{"formula": "Si4O5N2 (amorphous)", "case": "reaction Si-N + H2 → Si-H + H-N of one molecule with one Si-N bond, at one 1.71 Å bond picked as typical, with the attacked Si bonded to 1 O and 3 N, and the leaving N to 3 Si at angles of 113° and 119° to the bond", "xc": "r2SCAN+rVV10", "remark": "this method missed its lab check on reaction energies; a learned potential made the glass; the attacked bond doesn't fully break", "reaction energy relative to the gas-phase molecule and the pristine glass (negative = exothermic) [eV]": 1.91}
{"formula": "H-containing amorphous SiOCN (11 at.% H, simulated as Si40O40N18C10H14)", "case": "reaction Si-O + H2S → Si-SH + H-O of one molecule with one Si-O bond, at one 1.62 Å bond picked as typical, with the attacked Si bonded to 3 O and 1 N, and the leaving O to 2 Si at an angle of 120° to the bond", "xc": "PBE0-D3(BJ) on r2SCAN+rVV10 geometries", "remark": "the same calculation in r2SCAN+rVV10 missed its lab check on reaction energies; the glass is a bond-switching model; the attacked bond doesn't fully break", "reaction energy relative to the gas-phase molecule and the pristine glass (negative = exothermic) [eV]": 1.69}
{"formula": "the reaction Hf(NH2)Cl2* → Hf(NH)Cl2* + H* on Hf/N-terminated HfN(100)", "xc": "optB88-vdW//rev-vdW-DF2", "remark": "this method puts whole depositions too far uphill", "reaction energy relative to isolated adsorbed species, without coadsorbate interactions [eV]": -0.45}
{"formula": "α-cristobalite SiO2(101) with 4.9 single silanols per nm²", "case": "reaction O-Si(SiCl3)Cl2* + H2O → O-SiCl2(OH)* + SiHCl3 (co-reactant's ligand exchange; following O-H* + Si2Cl6 → O-Si(SiCl3)Cl2* + HCl; the grafted Si is bonded to one O of the surface; SiCl3 = trichlorosilyl), 1.63 nm² cell", "xc": "HSE06-D3(BJ)//r2SCAN+rVV10 with a CCSD(T) cluster correction", "remark": "not checked against measurements; other bonds change too", "final-state energy with the by-product desorbed, referenced to the isolated reactants [eV]": -0.90, "ΔE_rxn from separated reactants to products still adsorbed on the surface [eV]": -1.47, "volatile by-product desorption energy [eV]": 0.57}
{"formula": "H-terminated Ge(001)-(2×1) except at the reaction site", "case": "reaction H* + Br* → HBr(g) (recombinative desorption) at neighbouring atoms of two dimers in one row (Ge-H and Sn-Br), 2.56 nm² cell", "xc": "rev-vdW-DF2//r2SCAN+rVV10", "remark": "not checked against measurements", "energy of reaction to the separated products [eV]": 1.90, "surface reaction energy excluding product desorption [eV]": 1.89, "energy of desorption of the gaseous product [eV]": 0.01}
{"formula": "the reaction CH3C(CH2)NC(CH3)NCH(CH2)CH2* → CH2CH(CH2)NC(CH3)NC(CH2)CH2* + H* on Al-terminated NiAl(100)", "xc": "rev-vdW-DF2", "remark": "not checked against measurements", "reaction energy relative to isolated adsorbed species, without coadsorbate interactions [eV]": -0.52}
{"formula": "bond scission of adsorbed CH3NC(CH3)O that gives CH3C(O)NCH2* and H* on copper (111)", "xc": "r2SCAN+rVV10//rev-vdW-DF2", "remark": "not checked against measurements", "reaction energy relative to isolated adsorbed species, without coadsorbate interactions [eV]": 0.58}
{"formula": "amorphous SnO2", "case": "reaction Sn-O + HCl → Sn-Cl + H-O of one molecule with one Sn-O bond, at one 1.92 Å bond picked for a low transition state, with the attacked Sn bonded to 6 O, and the leaving O to 2 Sn at an angle of 140° to the bond", "xc": "rev-vdW-DF2 on r2SCAN+rVV10 geometries", "remark": "the same calculation in r2SCAN+rVV10 missed its lab check on reaction energies; a learned potential made the glass; other bonds change too; the search is unsure in glasses with a metal; the molecule falls apart with no barrier; the attacked bond doesn't fully break", "reaction energy relative to the gas-phase molecule and the pristine glass (negative = exothermic) [eV]": -0.05}
{"formula": "*CH3CHCH2N(CH3)CH3 → *CH3CHCH2 + *N(CH3)2 on the Al-terminated (10-11) facet of Ni2Al3", "xc": "RPBE//rev-vdW-DF2", "remark": "not checked against measurements", "reaction energy relative to isolated adsorbed species, without coadsorbate interactions [eV]": -1.11}
{"formula": "reaction Sc(N(CH3)2)3* → Sc(CH3NCH2)(N(CH3)2)2* + H* on Sc/Si-terminated ScSi(010) (axes c < a < b)", "xc": "RPBE//rev-vdW-DF2", "remark": "this method puts whole depositions too far uphill", "reaction energy relative to isolated adsorbed species, without coadsorbate interactions [eV]": -0.46}
{"formula": "CO2* → CO* + O* on Si-terminated tetragonal MoSi2(112) with 12.1 O/nm² preadsorbed", "case": "1.24 nm² cell", "xc": "r2SCAN+rVV10//rev-vdW-DF2", "remark": "not checked against measurements; the surface itself rearranges; the layer rearranges into a higher form than its reference, and a lower one may exist; the layer has a lower arrangement that the search missed; may include a further rebuilding of the surface", "reaction energy relative to isolated adsorbed species, without coadsorbate interactions [eV]": -0.47}
{"formula": "CuI* → Cu* + I*, θ-CuAl2(001), Al-terminated, 6.2 C2H5·nm⁻² pre-adsorbed", "case": "1.46 nm² cell", "xc": "RPBE//rev-vdW-DF2", "remark": "this method puts whole depositions too far uphill; the surface itself rearranges; the layer rearranges into a higher form than its reference, and a lower one may exist; the layer rearranges into a lower form than its reference; an adsorbed atom has sunk below the surface; the layer has a lower arrangement that the search missed", "reaction energy relative to isolated adsorbed species, without coadsorbate interactions [eV]": -0.01}
{"formula": "Al(CH3)2ClI* → Al(CH3)2Cl* + I* on D0₂₃-ZrAl3(110), Al-terminated", "xc": "r2SCAN+rVV10//rev-vdW-DF2", "remark": "this method puts whole depositions too far uphill", "reaction energy relative to isolated adsorbed species, without coadsorbate interactions [eV]": -0.68}
{"formula": "the reaction N2H4* → 2 NH2* on Rh(111) precovered with 1.9 (MeCp) per nm²", "case": "1.57 nm² cell", "xc": "RPBE//rev-vdW-DF2", "remark": "not checked against measurements", "reaction energy relative to isolated adsorbed species, without coadsorbate interactions [eV]": -1.31}
{"formula": "BPSG (Si28B6P4O75 model, Si:B:P = 14:3:2)", "case": "reaction Si-O + CH3OH → Si-OCH3 + H-O of one molecule with one Si-O bond, at one 1.66 Å bond picked for a low transition state, with the attacked Si bonded to 4 O, and the leaving O to 1 P and 1 Si at an angle of 123° to the bond", "xc": "PBE0-D3(BJ) on r2SCAN+rVV10 geometries", "remark": "the same calculation in r2SCAN+rVV10 missed its lab check on reaction energies; the glass is a bond-switching model; other bonds change too; includes a lasting rearrangement of the glass", "reaction energy relative to the gas-phase molecule and the pristine glass (negative = exothermic) [eV]": -0.58}
{"formula": "the reaction Ir(CH2CHCHCH2)(Cp)* + O* → Ir(CH2CHCHCH2)* + cyclo[CH(O)CHCHCHCH]* on Ir(100)", "xc": "RPBE//rev-vdW-DF2", "remark": "this method puts whole depositions too far uphill", "reaction energy relative to isolated adsorbed species, without coadsorbate interactions [eV]": -2.83}
{"formula": "the reaction BH3* → BH2* + H* on Mo(110) precovered with 6.2 I per nm²", "case": "1.12 nm² cell", "xc": "r2SCAN+rVV10//rev-vdW-DF2", "remark": "not checked against measurements", "reaction energy relative to isolated adsorbed species, without coadsorbate interactions [eV]": -0.45}
{"formula": "elementary step SiF2* → SiF* + F* on the Si-terminated ZrSi2(021) surface, axes c < a < b", "xc": "rev-vdW-DF2", "remark": "not checked against measurements", "reaction energy relative to isolated adsorbed species, without coadsorbate interactions [eV]": -0.26}
{"formula": "ZnF2(110)", "case": "ligand transfer F* + AlCl(CH3)2 → Cl* + AlF(CH3)2, which hands Cl to a top Zn atom (originally bonded to 5 F; already with 1 Cl in place of as many F), 1.65 nm² cell", "xc": "r2SCAN+rVV10", "remark": "not checked against measurements; other bonds change too; the product has a lower form", "energy change of reaction, separated reactants to products after desorption [eV]": 0.42, "ΔE_des of the gaseous product [eV]": 2.34}
{"formula": "elementary step SiH2Cl2* → SiHCl2* + H* on the Si-precovered (7.6 per nm²) Si-terminated IrSi(011) surface, axes b < a < c", "case": "1.57 nm² cell", "xc": "r2SCAN+rVV10//rev-vdW-DF2", "remark": "not checked against measurements; a pose with a barely broken bond is lower; an adsorbed state may be short-lived", "reaction energy relative to isolated adsorbed species, without coadsorbate interactions [eV]": -1.20}
{"formula": "(010)-oriented β-Ga2O3 with a hydroxylated surface, 5.8 terminal and 5.8 bridge-bonded OH per nm²", "case": "reaction O-H* + O-GaCl2* → (O)2GaCl* + HCl (later ligand exchange; following O-H* + GaCl3 → O-GaCl2* + HCl; the grafted Ga is bonded to one O and two OH of the surface), 1.37 nm² cell", "xc": "ωB97M-V//r2SCAN+rVV10", "remark": "not checked against measurements", "energy of reaction to the separated products [eV]": 1.76, "reaction energy to the separated products at the best site found [eV]": 1.56, "surface reaction energy excluding product desorption [eV]": 1.43, "energy of desorption of the gaseous product [eV]": 0.33}
{"formula": "Cl-elimination step cyclo[C(CH2CH3)(SiCl)CHCHCHCH]* → cyclo[C(CH2CH3)(Si)CHCHCHCH]* + Cl* on a CoSi2(110) slab with Co/Si termination", "xc": "optB88-vdW//rev-vdW-DF2", "remark": "not checked against measurements", "reaction energy relative to isolated adsorbed species, without coadsorbate interactions [eV]": 0.26}
{"formula": "the reaction MoBr4* + H* → MoBr3* + HBr* on Si-terminated Mo5Si3(110)", "xc": "RPBE//rev-vdW-DF2", "remark": "this method puts whole depositions too far uphill", "reaction energy relative to isolated adsorbed species, without coadsorbate interactions [eV]": -0.15}
{"formula": "reaction Si3H8* → SiH3SiH2* + SiH3* on Ni/Si-terminated NiSi(111) precovered with 1.9 (EtCp) per nm²", "case": "1.54 nm² cell", "xc": "optB88-vdW//rev-vdW-DF2", "remark": "not checked against measurements", "reaction energy relative to isolated adsorbed species, without coadsorbate interactions [eV]": -1.59}